monoclinic NiRh4Ir (C2/c, #15) by r2SCAN + spin-orbit coupling => magnetocrystalline anisotropy energy per unit volume 0.57 MJ/m³, MAE 0.095 meV per magnetic atom, anisotropy field 4.0 T, magnetic hardness parameter κ 2.38, theoretical maximum energy product 25 kJ/m³, spin contribution to the magnetization 0.35 T